When Mg2Pd4AuTe (space group R-3m, no. 166) is calculated with r²SCAN, the mean Bader charge (Mg) is 1.61 e, the mean Bader charge (Pd) is -0.64 e, the mean Bader charge (Au) is -0.61 e and the mean Bader charge (Te) is -0.05 e.
We ran r²SCAN on LaAu11Ga (space group C2/m, no. 12) and found that its mean Bader charge (La) is 1.83 e, its mean Bader charge (Au) is -0.24 e and its mean Bader charge (Ga) is 0.77 e.
When Ba6Y2Fe4O15 (space group P2/c, no. 13) is calculated with r2SCAN+U, the mean Bader charge (Ba) is 1.57 e, the mean Bader charge (Y) is 2.20 e, the mean Bader charge (Fe) is 1.73 e and the mean Bader charge (O) is -1.38 e.
When Y2Rh5CuB2 (space group P4/mbm, no. 127) is calculated with r²SCAN, the mean Bader charge (Y) is 1.69 e, the mean Bader charge (Rh) is -0.60 e, the mean Bader charge (Cu) is -0.01 e and the mean Bader charge (B) is -0.18 e.
We ran r²SCAN on Ba2Ga3Si (space group P-6m2, no. 187) and found that its mean Bader charge (Ba) is 1.21 e, its mean Bader charge (Ga) is -0.53 e and its mean Bader charge (Si) is -0.83 e.
When MnTaTe5 (space group Cmcm) is calculated with r2SCAN+rVV10, the mean Bader charge (Mn) is 0.79 e, the mean Bader charge (Ta) is 1.41 e and the mean Bader charge (Te) is -0.44 e.
When YIn2 (space group I4_1/amd, no. 141) is calculated with r²SCAN, the mean Bader charge (Y) is 1.44 e and the mean Bader charge (In) is -0.72 e.
When Sc2Pd5Sn (space group Pbam, no. 55) is calculated with r²SCAN, the mean Bader charge (Sc) is 1.67 e, the mean Bader charge (Pd) is -0.73 e and the mean Bader charge (Sn) is 0.32 e.
We ran r2SCAN+U on stringhamite (CaCuSiO4·H2O) and found that its mean Bader charge (Ca) is 1.64 e, its mean Bader charge (Cu) is 1.22 e, its mean Bader charge (H) is 0.63 e, its mean Bader charge (Si) is 3.30 e and its mean Bader charge (O) is -1.48 e.
When YPdP (space group P2_1/m, no. 11) is calculated with r²SCAN, the mean Bader charge (Y) is 1.74 e, the mean Bader charge (Pd) is -0.51 e and the mean Bader charge (P) is -1.23 e.
We ran r2SCAN+U on Ca3FeScSi3O12 (space group Ia-3, no. 206) and found that its mean Bader charge (Ca) is 1.62 e, its mean Bader charge (Fe) is 2.00 e, its mean Bader charge (Sc) is 2.14 e, its mean Bader charge (Si) is 3.30 e and its mean Bader charge (O) is -1.57 e.
When V8CrAl2 (space group C2/m, no. 12) is calculated with r²SCAN, the mean Bader charge (V) is 0.15 e, the mean Bader charge (Cr) is -0.72 e and the mean Bader charge (Al) is -0.22 e.
We ran r²SCAN on Li2Pd5Sn (space group I4/mmm, no. 139) and found that its mean Bader charge (Li) is 0.86 e, its mean Bader charge (Pd) is -0.48 e and its mean Bader charge (Sn) is 0.67 e.
When LaRu2GaC (space group Cmcm) is calculated with r²SCAN, the mean Bader charge (La) is 1.65 e, the mean Bader charge (Ru) is -0.32 e, the mean Bader charge (Ga) is 0.02 e and the mean Bader charge (C) is -1.03 e.
We ran r²SCAN on Cr3FePd12 (space group P4/mmm, no. 123) and found that its mean Bader charge (Cr) is 1.02 e, its mean Bader charge (Fe) is 0.87 e and its mean Bader charge (Pd) is -0.33 e.
We ran r²SCAN on CrIr5 (space group P-62m, no. 189) and found that its mean Bader charge (Cr) is 1.10 e and its mean Bader charge (Ir) is -0.22 e.
We ran r²SCAN on Sr3Pd2Ga9 (space group Immm, no. 71) and found that its mean Bader charge (Sr) is 1.33 e, its mean Bader charge (Pd) is -0.78 e and its mean Bader charge (Ga) is -0.27 e.
We ran r²SCAN on ScRuIn2 (space group Cmcm, no. 63) and found that its mean Bader charge (Sc) is 1.50 e, its mean Bader charge (Ru) is -1.24 e and its mean Bader charge (In) is -0.13 e.
We ran r²SCAN on Rh4Pt2Sn2B (space group I4/mmm, no. 139) and found that its mean Bader charge (Rh) is -0.26 e, its mean Bader charge (Pt) is -0.64 e, its mean Bader charge (Sn) is 0.99 e and its mean Bader charge (B) is 0.34 e.
When Zr2RuAu (space group P4/mmm) is calculated with r²SCAN, the mean Bader charge (Zr) is 1.53 e, the mean Bader charge (Ru) is -1.65 e and the mean Bader charge (Au) is -1.42 e.
We ran r2SCAN+rVV10 on LiHgInBr4 (space group C2/m, no. 12) and found that its mean Bader charge (Li) is 0.90 e, its mean Bader charge (Hg) is 0.02 e, its mean Bader charge (In) is 1.46 e and its mean Bader charge (Br) is -0.60 e.
We ran r²SCAN on calcium pernitride (space group I4/mmm, no. 139) and found that its mean Bader charge (Ca) is 1.52 e and its mean Bader charge (N) is -0.76 e.
When TlYP2S6 (space group P2_1, no. 4) is calculated with r²SCAN, the mean Bader charge (Tl) is 0.69 e, the mean Bader charge (Y) is 2.06 e, the mean Bader charge (P) is 1.39 e and the mean Bader charge (S) is -0.92 e.
We ran r²SCAN on Sr2Pt3InGe4 (space group P-4m2, no. 115) and found that its mean Bader charge (Sr) is 1.41 e, its mean Bader charge (Pt) is -1.16 e, its mean Bader charge (In) is 0.40 e and its mean Bader charge (Ge) is 0.07 e.
When CmNi2Pt3 (space group P6/mmm, no. 191) is calculated with r²SCAN, the mean Bader charge (Cm) is 1.67 e, the mean Bader charge (Ni) is 0.11 e and the mean Bader charge (Pt) is -0.63 e.
When Nd2ONCl (space group P3m1, no. 156) is calculated with r²SCAN, the mean Bader charge (Nd) is 2.00 e, the mean Bader charge (O) is -1.40 e, the mean Bader charge (N) is -1.76 e and the mean Bader charge (Cl) is -0.83 e.
We ran r2SCAN+rVV10 on KAg2Sb2 (space group C2/m, no. 12) and found that its mean Bader charge (K) is 0.77 e, its mean Bader charge (Ag) is -0.12 e and its mean Bader charge (Sb) is -0.27 e.
When ZrPtSi2 (space group Cmcm, no. 63) is calculated with r²SCAN, the mean Bader charge (Zr) is 1.58 e, the mean Bader charge (Pt) is -2.39 e and the mean Bader charge (Si) is 0.40 e.
When LaAuAl4Si2 (space group R-3m, no. 166) is calculated with r²SCAN, the mean Bader charge (La) is 1.45 e, the mean Bader charge (Au) is -3.94 e, the mean Bader charge (Al) is 1.85 e and the mean Bader charge (Si) is -2.45 e.
When Na2InAcI6 (space group R3, no. 146) is calculated with r2SCAN+rVV10, the mean Bader charge (Na) is 0.87 e, the mean Bader charge (In) is 0.67 e, the mean Bader charge (Ac) is 2.05 e and the mean Bader charge (I) is -0.74 e.
When Y2Co3IrP4 (space group P-4m2, no. 115) is calculated with r²SCAN, the mean Bader charge (Y) is 1.75 e, the mean Bader charge (Co) is -0.08 e, the mean Bader charge (Ir) is -0.75 e and the mean Bader charge (P) is -0.63 e.
When Ag2Au8Bi (space group C2/m) is calculated with r²SCAN, the mean Bader charge (Ag) is 0.29 e, the mean Bader charge (Au) is -0.16 e and the mean Bader charge (Bi) is 0.72 e.